Calculated properties

Task: estimate the r2SCAN+rVV10 result for Pca2₁ HfO2 with Sc on 6.25% and V on 6.25% of the cation sites (zero pressure, one Hf28Sc2V2O64 SQS).
Answer: ECN(Sc) 6.3, average length of bonds to Sc 2.139 Å, ECN(Hf) 6.6, average length of bonds to Hf 2.121 Å, ECN(V) 4.9 and average length of bonds to V 1.857 Å

Task: estimate the r2SCAN+rVV10 result for Sc/Mo co-doped orthorhombic Pbcn HfO2 with 12.5% Sc and 6.25% Mo on the cation sites (zero pressure, one Hf26Sc4Mo2O64 SQS).
Answer: ECN(Sc) 5.7, average length of bonds to Sc 2.097 Å, ECN(Hf) 5.7, average length of bonds to Hf 2.075 Å, ECN(Mo) 5.0 and average length of bonds to Mo 1.877 Å

Q: What does r2SCAN+rVV10 give for Sc,F-codoped monoclinic Hf0.5Zr0.5O2 (P21/c) with Sc on 3.12% of cation sites and F on 1.56% of anion sites (zero pressure, one Zr16Hf15ScO63F SQS)?
A: The ECN(Sc) is 6.8, the average length of bonds to Sc is 2.146 Å, the ECN(Hf) is 6.7, the average length of bonds to Hf is 2.127 Å, the ECN(Zr) is 6.7 and the average length of bonds to Zr is 2.140 Å.

Q: What does r2SCAN+rVV10 give for Sc/W co-doped orthorhombic Pbcn HfO2 with 6.25% Sc and 3.12% W on the cation sites (zero pressure, one Hf29Sc2WO64 SQS)?
A: The ECN(Sc) is 5.9, the average length of bonds to Sc is 2.104 Å, the ECN(Hf) is 5.8, the average length of bonds to Hf is 2.078 Å, the ECN(W) is 5.6 and the average length of bonds to W is 1.913 Å.